Calculations on ilmenite lithium metaniobate with r2SCAN+rVV10 yield a crystallographic density D_x of 4.48 g/cm^3, a formation energy with respect to competing phases of 36 meV atom⁻¹ and a cohesive energy per atom of 6.19 eV per atom. When LiNbO3 (trigonal, R3c) is measured, the density is 4.64 g/cm³ (X-ray density).